First-principles data

We ran r²SCAN+rVV10 on a free-standing (110) thin film of cubic zinc blende GaN (space group F-43m), 10 cation layers thick (indexed on a 4.5 × 4.5 × 4.5 Å cell, 2×2 cell, with 6 H2O taken up on each face per 57 Å² cell) (remark: not checked against measurements) and found that its effective coordination number in cation layer 1 (counted from the surface, mean of both faces) is 4.2, its effective coordination number in cation layer 2 (counted from the surface, mean of both faces) is 4.0, its effective coordination number in cation layer 3 (counted from the surface, mean of both faces) is 4.0, its effective coordination number in cation layer 4 (counted from the surface, mean of both faces) is 4.0 and its effective coordination number in cation layer 5 (counted from the surface, mean of both faces) is 4.0.
We ran r²SCAN+rVV10 on a free-standing TiO2(001) thin film (rutile, P42/mnm, 10 cation layers) (2×2 cell, with 2 × (3 O replaced by 2 N) on each face per 84 Å² cell) (remark: not checked against measurements) and found that its effective coordination number in cation layer 1 (counted from the face with the higher vacuum level) is 3.6, its effective coordination number in cation layer 2 (counted from the face with the higher vacuum level) is 4.5, its effective coordination number in cation layer 3 (counted from the face with the higher vacuum level) is 5.7, its effective coordination number in cation layer 4 (counted from the face with the higher vacuum level) is 5.8, its effective coordination number in cation layer 5 (counted from the face with the higher vacuum level) is 5.9 and its effective coordination number in cation layer 6 (counted from the face with the higher vacuum level) is 5.9.
When a cubic-derived (Fm-3m) HfO2 (111) film with 5 layers of metal ions and vacuum on both sides (with 2 × (O replaced by 2 F) on each face per 44 Å² cell) is calculated with r²SCAN+rVV10 (remark: not checked against measurements; the film left that phase as it relaxed, and what it became depends on the search), the effective coordination number in cation layer 1 (counted from the surface, mean of both faces) is 5.7, the effective coordination number in cation layer 2 (counted from the surface, mean of both faces) is 6.0 and the effective coordination number in cation layer 3 (counted from the surface, mean of both faces) is 6.2.
We ran r²SCAN+rVV10 on a free-standing (110) film of 4 cation layers cut from rutile (P42/mnm) SnO2 (2×1 cell, with 1 × (O replaced by 2 F) on each face per 43 Å² cell) (remark: not checked against measurements) and found that its effective coordination number in cation layer 1 (counted from the surface, mean of both faces) is 5.6 and its effective coordination number in cation layer 2 (counted from the surface, mean of both faces) is 6.0.
We ran r²SCAN+rVV10 on the 10-cation-layer free-standing (010) slab of C2/m θ-Al2O3 (indexed on a 11.8 × 2.9 × 5.6 Å cell, with 3 HF taken up on each face per 64 Å² cell) (remark: not checked against measurements) and found that its effective coordination number in cation layer 1 (counted from the surface, mean of both faces) is 4.0, its effective coordination number in cation layer 2 (counted from the surface, mean of both faces) is 4.9, its effective coordination number in cation layer 3 (counted from the surface, mean of both faces) is 4.9, its effective coordination number in cation layer 4 (counted from the surface, mean of both faces) is 4.9 and its effective coordination number in cation layer 5 (counted from the surface, mean of both faces) is 4.9.
When a freestanding (100)-oriented nonpolar Pbcn ZrO2 thin film with a thickness of 6 cation layers (indexed on a 5.0 × 5.6 × 5.2 Å cell, bare) is calculated with r²SCAN+rVV10 (remark: not checked against measurements; the Pbcn crystal isn't quite a minimum; it may have no barrier to the lower form; only metastable), the effective coordination number in cation layer 1 (counted from the surface, mean of both faces) is 4.75, the effective coordination number in cation layer 2 (counted from the surface, mean of both faces) is 6.25 and the effective coordination number in cation layer 3 (counted from the surface, mean of both faces) is 5.65.